Calculated properties

Crystal & Space group & Method & Effective hole mass m$_h$* along the direction of smallest mass [m_0] & Effective hole mass m$_h$* along the direction of largest mass [m_0] & Splitting between the spin-up and spin-down valence band maxima [eV] & Separation ΔE between the top valence band and the next lower band at the hole band edge [eV] \\
\hline
SmTlS$_2$ & R$\bar{3}$m, rhombohedral & r2SCAN+rVV10 & 0.22 & 0.53 & 0.00 & 1.16 \\
AlBeZnLiSe$_4$ & Pc, monoclinic & r2SCAN+rVV10 & 0.90 & 1.71 & 0.00 & 0.03 \\
Li2GeSe3 & Cmc21 & r2SCAN+rVV10 & 0.31 & 3.03 & 0.00 & 0.24 \\
Be$_8$Zn$_2$Se$_7$S$_3$ & P2, monoclinic & r2SCAN+rVV10 & 0.36 & 1.47 & 0.00 & 0.06 \\
ordered Sr$_{0.5}$Ca$_{0.5}$S & R$\bar{3}$m, rhombohedral & r2SCAN+rVV10 & 0.91 & 0.92 & 0.00 & 0.02 \\
Na2GeSe3 & P21/c & r2SCAN+rVV10 & 0.38 & 3.57 & 0.00 & 0.31 \\
Ni$_4$MgO$_8$ & R$\bar{3}$m, rhombohedral & r2SCAN+U+rVV10 & 1.79 & 8.00 & 0.00 & 0.43 \\
ZnBe3Se4 & I-42m & r2SCAN+rVV10 & 0.56 & 0.63 & 0.00 & 0.00 \\